DFT results

| compound | space group | theory | result |
|---|---|---|---|
| KHgRuCl6 | P312 | r2SCAN+rVV10 | conduction-band density-of-states effective mass 4.0 m0; conduction band effective density of states N_c at room temperature 2e+20 per cm³; CB1–CB2 separation within the CBM spin channel 1.54 eV; hole effective mass 9.5 m0; m_h* (DOS) 8.1 m0; effective density of states in the valence band at room temperature 5.8e+20 per cm³ |
| ZnSc2VO6 | P1 | r2SCAN+U | conduction-band density-of-states effective mass 2.3 m0; conduction band effective density of states N_c at room temperature 8.9e+19 per cm³; CB1–CB2 separation within the CBM spin channel 0.32 eV; separation between E_c↑ and E_c↓ 0.69 eV; hole effective mass 14 m0; m_h* (DOS) 11 m0 |
| MgSrBaSb2 | Cmc2_1, No. 36 | r2SCAN+rVV10 | conduction-band density-of-states effective mass 0.41 m0; conduction band effective density of states N_c at room temperature 6.6e+18 per cm³; E_CB2 − E_CB1 1.16 eV; hole effective mass 0.46 m0; m_h* (DOS) 0.60 m0; effective density of states in the valence band at room temperature 1.2e+19 per cm³ |
| Na4Mg(SCN)6 | P-31c | r2SCAN meta-GGA | conduction-band density-of-states effective mass 6.1 m0; conduction band effective density of states N_c at room temperature 3.8e+20 per cm³; E_CB2 − E_CB1 0.00 eV; hole effective mass 11 m0; m_h* (DOS) 14 m0; effective density of states in the valence band at room temperature 1.3e+21 per cm³ |
| CrCuCaS3 | P2_1/m, No. 11 | r2SCAN meta-GGA | conduction-band density-of-states effective mass 4.4 m0; conduction band effective density of states N_c at room temperature 2.4e+20 per cm³; CB1–CB2 separation within the CBM spin channel 0.01 eV; hole effective mass 1.1 m0; m_h* (DOS) 3.2 m0; effective density of states in the valence band at room temperature 1.4e+20 per cm³ |
| SnMgK2Te4 | I-42m, No. 121 | r2SCAN+rVV10 | conduction-band density-of-states effective mass 0.39 m0; conduction band effective density of states N_c at room temperature 6e+18 per cm³; E_CB2 − E_CB1 2.14 eV; hole effective mass 0.72 m0; m_h* (DOS) 2.0 m0; effective density of states in the valence band at room temperature 7.4e+19 per cm³ |
| PuBa3Tl2O9 | P-3m1, No. 164 | r2SCAN meta-GGA | conduction-band density-of-states effective mass 0.96 m0; conduction band effective density of states N_c at room temperature 2.3e+19 per cm³; CB1–CB2 separation within the CBM spin channel 0.32 eV; separation between E_c↑ and E_c↓ 0.58 eV; hole effective mass 5.4 m0; m_h* (DOS) 3.0 m0 |
| MoNbPaO6 | P-31c, No. 163 | r2SCAN+U | conduction-band density-of-states effective mass 3.1 m0; conduction band effective density of states N_c at room temperature 1.4e+20 per cm³; CB1–CB2 separation within the CBM spin channel 0.14 eV; hole effective mass 2.2 m0; m_h* (DOS) 2.9 m0; effective density of states in the valence band at room temperature 1.2e+20 per cm³ |
| GaK6As3 | P2_1/m, No. 11 | r2SCAN+rVV10 | conduction-band density-of-states effective mass 0.24 m0; conduction band effective density of states N_c at room temperature 2.9e+18 per cm³; E_CB2 − E_CB1 0.97 eV; hole effective mass 2.4 m0; m_h* (DOS) 2.6 m0; effective density of states in the valence band at room temperature 1.1e+20 per cm³ |
| Rh3PdK3O8 | R-3m, No. 166 | r2SCAN meta-GGA | conduction-band density-of-states effective mass 4.7 m0; conduction band effective density of states N_c at room temperature 2.6e+20 per cm³; E_CB2 − E_CB1 0.10 eV; hole effective mass 11 m0; m_h* (DOS) 19 m0; effective density of states in the valence band at room temperature 2.1e+21 per cm³ |
| Pu3NH5 | C2/c, No. 15 | r2SCAN meta-GGA | conduction-band density-of-states effective mass 5.5 m0; conduction band effective density of states N_c at room temperature 3.3e+20 per cm³; CB1–CB2 separation within the CBM spin channel 0.00 eV; hole effective mass 11 m0; m_h* (DOS) 7.0 m0; effective density of states in the valence band at room temperature 4.7e+20 per cm³ |
| UScRa2O6 | Fm-3m, No. 225 | r2SCAN+U | conduction-band density-of-states effective mass 11 m0; conduction band effective density of states N_c at room temperature 9.6e+20 per cm³; CB1–CB2 separation within the CBM spin channel 0.00 eV; m_h* (DOS) 31 m0; effective density of states in the valence band at room temperature 4.3e+21 per cm³; spacing between the uppermost valence band and the next one of like spin 1.16 eV |
| V3Rb3O8 | P-3m1, No. 164 | r2SCAN+U | conduction-band density-of-states effective mass 16 m0; conduction band effective density of states N_c at room temperature 1.6e+21 per cm³; CB1–CB2 separation within the CBM spin channel 0.57 eV; hole effective mass 5.1 m0; m_h* (DOS) 9.4 m0; effective density of states in the valence band at room temperature 7.2e+20 per cm³ |
| ScRa2O3Cl | P4/nmm, No. 129 | r2SCAN meta-GGA | conduction-band density-of-states effective mass 0.68 m0; conduction band effective density of states N_c at room temperature 1.4e+19 per cm³; E_CB2 − E_CB1 0.32 eV; hole effective mass 2.9 m0; m_h* (DOS) 4.8 m0; effective density of states in the valence band at room temperature 2.6e+20 per cm³ |
| PtCu2Y2SrBa2O10 | C2/m, No. 12 | r2SCAN meta-GGA | conduction-band density-of-states effective mass 19 m0; conduction band effective density of states N_c at room temperature 2e+21 per cm³; CB1–CB2 separation within the CBM spin channel 0.92 eV; hole effective mass 5.4 m0; m_h* (DOS) 5.3 m0; effective density of states in the valence band at room temperature 3.1e+20 per cm³ |
| TaFr2OCl5 | I4mm, No. 107 | r2SCAN+rVV10 | conduction-band density-of-states effective mass 2.5 m0; conduction band effective density of states N_c at room temperature 9.7e+19 per cm³; E_CB2 − E_CB1 1.55 eV; hole effective mass 3.4 m0; m_h* (DOS) 6.5 m0; effective density of states in the valence band at room temperature 4.2e+20 per cm³ |
| Tl2KCs3H6 | P-3m1, No. 164 | r2SCAN+rVV10 | conduction-band density-of-states effective mass 0.62 m0; conduction band effective density of states N_c at room temperature 1.2e+19 per cm³; E_CB2 − E_CB1 1.33 eV; hole effective mass 0.63 m0; m_h* (DOS) 0.74 m0; effective density of states in the valence band at room temperature 1.6e+19 per cm³ |
| OsSe2Br12 | C2/m, No. 12 | r2SCAN+rVV10 | conduction-band density-of-states effective mass 7.9 m0; conduction band effective density of states N_c at room temperature 5.5e+20 per cm³; CB1–CB2 separation within the CBM spin channel 0.00 eV; hole effective mass 7.8 m0; m_h* (DOS) 5.5 m0; effective density of states in the valence band at room temperature 3.3e+20 per cm³ |
| Y3O2F5 | Pnma, No. 62 | r2SCAN meta-GGA | conduction-band density-of-states effective mass 0.76 m0; conduction band effective density of states N_c at room temperature 1.7e+19 per cm³; E_CB2 − E_CB1 0.05 eV; hole effective mass 2.7 m0; m_h* (DOS) 6.6 m0; effective density of states in the valence band at room temperature 4.3e+20 per cm³ |
| WInSr2O6 | P2_1/c, No. 14 | r2SCAN+U | conduction-band density-of-states effective mass 3.0 m0; conduction band effective density of states N_c at room temperature 1.3e+20 per cm³; CB1–CB2 separation within the CBM spin channel 0.00 eV; separation between E_c↑ and E_c↓ 0.43 eV; hole effective mass 4.3 m0; m_h* (DOS) 3.4 m0 |
| EuFrSb | P4/nmm, No. 129 | r2SCAN+rVV10 | conduction-band density-of-states effective mass 2.1 m0; conduction band effective density of states N_c at room temperature 7.6e+19 per cm³; CB1–CB2 separation within the CBM spin channel 0.00 eV; separation between E_c↑ and E_c↓ 0.08 eV; hole effective mass 37 m0; m_h* (DOS) 29 m0 |
| CuCsSeBr6 | C2, No. 5 | r2SCAN+rVV10 | conduction-band density-of-states effective mass 8.4 m0; conduction band effective density of states N_c at room temperature 6.1e+20 per cm³; E_CB2 − E_CB1 0.11 eV; hole effective mass 16 m0; m_h* (DOS) 11 m0; effective density of states in the valence band at room temperature 9.2e+20 per cm³ |
| Re2CuBa4O12 | C2/m, No. 12 | r2SCAN meta-GGA | conduction-band density-of-states effective mass 13 m0; conduction band effective density of states N_c at room temperature 1.1e+21 per cm³; CB1–CB2 separation within the CBM spin channel 0.42 eV; separation between E_c↑ and E_c↓ 0.47 eV; hole effective mass 11 m0; m_h* (DOS) 9.7 m0 |
| CdSiN2 | I-42d, No. 122 | r2SCAN meta-GGA | conduction-band density-of-states effective mass 0.32 m0; conduction band effective density of states N_c at room temperature 4.6e+18 per cm³; E_CB2 − E_CB1 1.44 eV; hole effective mass 1.2 m0; m_h* (DOS) 2.8 m0; effective density of states in the valence band at room temperature 1.2e+20 per cm³ |
| double perovskite MoYSr2O6 | - | r2SCAN+U | conduction-band density-of-states effective mass 0.99 m0; conduction band effective density of states N_c at room temperature 2.5e+19 per cm³; CB1–CB2 separation within the CBM spin channel 0.00 eV; separation between E_c↑ and E_c↓ 0.53 eV; hole effective mass 3.7 m0; m_h* (DOS) 3.1 m0 |
| BaHfSe3 | P-1 | r2SCAN+rVV10 | conduction-band density-of-states effective mass 0.28 m0; conduction band effective density of states N_c at room temperature 3.6e+18 per cm³; E_CB2 − E_CB1 1.53 eV; hole effective mass 0.62 m0; m_h* (DOS) 1.4 m0; effective density of states in the valence band at room temperature 4.1e+19 per cm³ |
| SrMoF5 | C2/c | r2SCAN+U | conduction-band density-of-states effective mass 5.3 m0; conduction band effective density of states N_c at room temperature 3.1e+20 per cm³; CB1–CB2 separation within the CBM spin channel 0.28 eV; m_h* (DOS) 22 m0; effective density of states in the valence band at room temperature 2.6e+21 per cm³; spacing between the uppermost valence band and the next one of like spin 0.19 eV |
| Ag2ZnF8 | P4/mcc | r2SCAN meta-GGA | conduction-band density-of-states effective mass 2.6 m0; conduction band effective density of states N_c at room temperature 1e+20 per cm³; E_CB2 − E_CB1 0.00 eV; hole effective mass 2.8 m0; m_h* (DOS) 5.2 m0; effective density of states in the valence band at room temperature 3e+20 per cm³ |
| MgV3O13P3 | P2_1, No. 4 | r2SCAN+U | conduction-band density-of-states effective mass 5.7 m0; conduction band effective density of states N_c at room temperature 3.4e+20 per cm³; CB1–CB2 separation within the CBM spin channel 0.25 eV; separation between E_c↑ and E_c↓ 1.57 eV; hole effective mass 13 m0; m_h* (DOS) 6.3 m0 |
| SrVO3 | P4/mbm | r2SCAN+U | conduction-band density-of-states effective mass 1.9 m0; conduction band effective density of states N_c at room temperature 6.8e+19 per cm³; CB1–CB2 separation within the CBM spin channel 0.71 eV; hole effective mass 3.4 m0; m_h* (DOS) 19 m0; effective density of states in the valence band at room temperature 2.1e+21 per cm³ |
| β-MnO2 | - | r2SCAN+U | conduction-band density-of-states effective mass 0.58 m0; conduction band effective density of states N_c at room temperature 1.1e+19 per cm³; CB1–CB2 separation within the CBM spin channel 0.86 eV; hole effective mass 2.1 m0; m_h* (DOS) 2.5 m0; effective density of states in the valence band at room temperature 1e+20 per cm³ |
| CuLaBaS3 | Pnma, No. 62 | r2SCAN meta-GGA | conduction-band density-of-states effective mass 1.1 m0; conduction band effective density of states N_c at room temperature 2.8e+19 per cm³; E_CB2 − E_CB1 0.21 eV; hole effective mass 2.0 m0; m_h* (DOS) 1.7 m0; effective density of states in the valence band at room temperature 5.5e+19 per cm³ |